Calculated properties

1. monoclinic Cu4GaGe (C2/m): r2SCAN+D3(BJ)-ATM+SOC DOS within ~0.4 eV of E_F 0.218 states/eV per atom
2. Ru3Rh2CoAl6 (Immm), neutral Rh vacancy, 24-atom cell: r2SCAN DOS within ~0.4 eV of E_F 0.347 states/eV per atom